Simulation summary

Ta$_{2}$NbAsP$_{2}$ (Amm2) was studied in PET-MAD-S 1.6 (machine-learned potential), where its lowest optical phonon at the zone centre (negative if imaginary) equals 134.9 cm⁻¹.

BaMgO2 (P4/nmm) was studied in rigid-ion Morse (force field), where its lowest optical phonon at the zone centre (negative if imaginary) equals 63.02 cm⁻¹.

Pt$_{6}$Ni$_{5}$Al (C2/m) was studied in PET-OMat-S (machine-learned potential), where its lowest optical phonon at the zone centre (negative if imaginary) equals 61.01 cm⁻¹.

Within DFT-PBEsol, Ni$_{5}$CuAl$_{4}$ (P4/mmm) is found to have a lowest optical phonon at the zone centre (negative if imaginary) of 96.68 cm⁻¹.

Within DFT-r2SCAN, Fe5Pt4Pd (P4/mmm) is found to have a lowest optical phonon at the zone centre (negative if imaginary) of 42.35 cm⁻¹.

Ga$_{2}$AlN$_{2}$As (Imm2) was studied in DFT-PBEsol, where its lowest optical phonon at the zone centre (negative if imaginary) equals 99.42 cm⁻¹.

Within DFT-PBEsol, Sc$_{4}$CoSb (C2/c) is found to have a lowest optical phonon at the zone centre (negative if imaginary) of 69.33 cm⁻¹.

Within PET-OMat-S (machine-learned potential), Mg$_{2}$YGa$_{4}$ (C2/c) is found to have a lowest optical phonon at the zone centre (negative if imaginary) of 53.22 cm⁻¹.

Within DFT-PBEsol, Hf$_{2}$NbAg (P4/mmm) is found to have a lowest optical phonon at the zone centre (negative if imaginary) of 92.69 cm⁻¹.

CsRhSe2 (P-3m1) was studied in vdW-DF2, where its lowest optical phonon at the zone centre (negative if imaginary) equals 50.81 cm⁻¹.

HfCoSi (I4/mmm) was studied in DFT-PBEsol, where its lowest optical phonon at the zone centre (negative if imaginary) equals 108.9 cm⁻¹.

PdAuSn$_{6}$Sb$_{2}$ (C2) was studied in DFT-PBEsol, where its lowest optical phonon at the zone centre (negative if imaginary) equals 37.50 cm⁻¹.